Computed values

a free-standing (100) film of 6 cation layers cut from polar orthorhombic (Pca21) HfO2, polar axis c, 1×2 cell, bare, doped with 2 Al for Hf and 1 O vacancy per 51 Å² cell, dopants in the second cation layer | LDA on r2SCAN+rVV10 geometries (remark: not checked against measurements; the doped film is only metastable) | energy to dissolve Al from α-alumina, with the displaced host cations forming monoclinic HfO₂ 0.834 eV per Al | change in vacuum-level offset upon doping (face nearer the dopants minus far face) -0.08 eV